DFT results

Task: estimate the GGA-PBE result for ZnTiTe4 (P2/m).
Answer: D(E) averaged from about 0.4 eV below to about 0.4 eV above EF 0.481 states/eV per atom